Ga3RhCa3 [Imm2, No. 44] by r²SCAN -> volume 24 Å³ per atom
W4NbSi10 [I4/mmm, No. 139] by r²SCAN -> ωp,mid/ωp,max (principal values) 1, solar absorptivity of a planar surface 55 %, daylight transmittance at a film thickness of 200 nm 0.00 %, −ε′/ε″ (555 nm) 0.00, reflectivity at 555 nm 47 %, polarization contrast in reflectance at 555 nm 10 points
MoSeS (molybdenum sulfide selenide) [R3m, No. 160], (0001) face by r2SCAN+D4 -> surface energy 0.2 J/m^2
MgHo2 [I4/mmm, No. 139] by r2SCAN+rVV10 -> mass per unit volume 6.92 g/cm³, Fermi-level density of states 0.84 per eV per atom